Calculated properties

CCSD(T)//PBE0-D3(BJ) gives the gas-phase reaction SiH2I2 + H2O → SiH2I(OH) + HI (remark: not checked against measurements; the barrier from the reactants' complex may be much higher) a ΔH‡ (298 K), one step, relative to separated reactants of 49.9 kJ/mol.
r2SCAN-D4//PBE0-D3(BJ) predicts that the gas-phase reaction SnCl4 + H2O → SnCl3(OH) + HCl (remark: not checked against measurements; the saddle lies below the separated products; the barrier from the reactants' complex may be much higher) has a ΔH‡ (298 K), one step, relative to separated reactants of 45.0 kJ/mol.
r2SCAN-D4//ωB97X-D3(BJ) predicts that RhCl(PF3) + H2O → RhH(OH)Cl(PF3) (gas phase, oxidative addition) (remark: the same calculation in ωB97M-V missed its lab check on activation energies) has an enthalpy barrier at 298 K with respect to the free reactants on the singlet potential energy surface of -21.3 kJ/mol.
CCSD(T)//ωB97X-D3(BJ) gives gas-phase silyl group transfer between MoO2Cl2 and SiH2Cl2 producing MoO2(SiHCl2)Cl and HCl (remark: not checked against measurements; its basis overbinds saddles with such heavy atoms, so the barrier is probably too low) an enthalpy barrier at 298 K with respect to the free reactants on the singlet potential energy surface of 165.0 kJ/mol.
r2SCAN-D4//ωB97X-D3(BJ) gives the gas-phase protolysis Pt(CH3)2(cod) + HI → Pt(CH3)(cod)I + CH4 (cod: 1,5-cyclooctadiene) (remark: the same calculation in ωB97M-V missed its lab check on activation energies) an enthalpy barrier at 298 K with respect to the free reactants on the singlet potential energy surface of 7.7 kJ/mol.
ωB97M-V//PBE0-D3(BJ) gives the gas-phase reaction Rh(iPr-amd)(C2H4)2 + H2 → RhH(C2H4)2 + HiPr-amd (iPr-amd: N,N'-diisopropylacetamidinato) (remark: not checked against measurements; the saddle lies below the separated products; oxidative addition wasn't searched) a ΔH‡ (298 K), one step, relative to separated reactants of 74.0 kJ/mol, a ΔG‡ (298 K, 1 bar), one step, relative to separated reactants of 111 kJ/mol, a ΔG‡ (500 K, 1 bar), one step, relative to separated reactants of 137 kJ/mol and a ΔG‡ (700 K, 1 bar), one step, relative to separated reactants of 164 kJ/mol.
ωB97M(2)//PBE0-D3(BJ) predicts that the gas-phase reaction Ti(MeCp)(NMe2)3 → Ti(MeCp)H(NMe2)2 + MeN=CH2 (remark: not checked against measurements) has a HTS − H_reactants at 298 K, single step of 212.3 kJ/mol.
ωB97M-V//ωB97X-D3(BJ) gives the gas-phase abstraction CuCl + H → Cu + HCl (remark: this method missed its lab check on activation energies) an activation enthalpy ΔH‡ at 298 K for the doublet pathway from isolated reactants of -31.1 kJ/mol.
CCSD(T)//PBE0-D3(BJ) gives the gas-phase reaction TiCp(NMe2)3 → TiCpH(NMe2)2 + MeN=CH2 (remark: not checked against measurements) a HTS − H_reactants at 298 K, single step of 208.4 kJ/mol.
PBE0-D3(BJ) gives the gas-phase reaction Mo(NEt2)4 → Mo(NHEt)(NEt2)3 + C2H4 (remark: not checked against measurements) a HTS − H_reactants at 298 K, single step of 268.7 kJ/mol and an entropy of activation at 298 K and 1 bar (one step) of 2 J/(mol K).
PW6B95-D3(BJ)//ωB97X-D3(BJ) predicts that gas-phase silyl group transfer between InCl3 and Si2H6 producing In(SiH3)Cl2 and SiH3Cl (remark: not checked against measurements) has an enthalpy barrier at 298 K with respect to the free reactants on the singlet potential energy surface of 93.0 kJ/mol.
CCSD(T)//PBE0-D3(BJ) predicts that the gas-phase reaction AlH(CH3)Br → Al(CH3) + HBr (remark: the same calculation in ωB97M-V missed its lab check on main-group barriers) has a transition-state enthalpy relative to reactants at 298 K, one step of 279.4 kJ/mol.
ωB97M-V//ωB97X-D3(BJ) predicts that the gas-phase ligand exchange TaBr5 + Si2H6 → TaHBr4 + SiH3SiH2Br (remark: not checked against measurements) has an enthalpy barrier at 298 K with respect to the free reactants on the singlet potential energy surface of 64.2 kJ/mol.
PW6B95-D3(BJ)//ωB97X-D3(BJ) predicts that the gas-phase ligand exchange Pt(MeCp)(CH3)3 + Si2H6 → PtH(MeCp)(CH3)2 + CH3SiH2SiH3 (remark: not checked against measurements; part of the path wasn't followed, so the barrier may be higher) has an enthalpy barrier at 298 K with respect to the free reactants on the singlet potential energy surface of 129.6 kJ/mol.
CCSD(T)//ωB97X-D3(BJ) gives the gas-phase oxidative addition CoCp(CO) + CH3OH → CoH(CH3O)Cp(CO) (remark: the same calculation in ωB97M-V missed its lab check on activation energies; its basis overbinds saddles with such heavy atoms, so the barrier is probably too low) an enthalpy barrier at 298 K with respect to the free reactants on the singlet potential energy surface of 34.1 kJ/mol.
PW6B95-D3(BJ)//ωB97X-D3(BJ) gives the gas-phase reaction HfCpCl3 + Si(NH2)4 → Hf(NHSi(NH2)3)CpCl2 + HCl (second reactant: a molecular model of an amino group; surface modeled: silicon nitride) (remark: not checked against measurements; the saddle lies below the separated products; another of the model's groups binds in the highest saddle, which may lie too low) an enthalpy barrier at 298 K with respect to the free reactants on the singlet potential energy surface of -6.3 kJ/mol.